Interstitial O at the Ga core of the Frank partial of vacancy type in GaAs [F-43m] (Burgers vector 1/3⟨111⟩, line along ⟨110⟩, fault plane (111), lowest core structure found, one defect per 16.0 Å of line) was studied in DFT (r2SCAN) (remark: this method missed its lab check in Si), where its segregation energy to the dislocation for charge state 0, sign chosen so that positive means attraction equals 1.44 eV and its segregation energy to the dislocation for charge state -2, sign chosen so that positive means attraction equals 2.03 eV.